Computed values

DFT-r2SCAN run on Ni4 Pt2 W3 [P2_1/m, No. 11] finished: B0 = 287 GPa
DFT-r2SCAN run on Al1 Fe2 Ni1 Pt2 [P2/m, No. 10] finished: B0 = 198 GPa
DFT-r2SCAN run on As1 Si1 Ti1 [Pnma, No. 62] finished: B0 = 128 GPa
DFT-r2SCAN run on In2 Ir1 O6 [P4_2/mnm, No. 136] finished: B0 = 187 GPa
DFT-r2SCAN run on Al1 Fe6 Ge1 [P4/mmm, No. 123] finished: B0 = 159 GPa
DFT-r2SCAN run on Ta2O5 (tantala) [C2/c, No. 15] finished: B0 = 49 GPa
DFT-r2SCAN run on Nb1 O4 V1 [Cmmm, No. 65] finished: B0 = 221 GPa
r2SCAN+rVV10 run on C3 F4 [Pbcn, No. 60] finished: B0 = 16 GPa
DFT-r2SCAN run on H6 K2 Li1 Y1 [Fm-3m, No. 225] finished: B0 = 22 GPa
r2SCAN+rVV10 run on BaSrI4 [P2/m] finished: B0 = 11 GPa
r2SCAN+rVV10 run on Mg2 P4 Si1 Sn1 [P1, No. 1] finished: B0 = 71 GPa
r2SCAN+rVV10 run on HgTiTeO6 [P312] finished: B0 = 128 GPa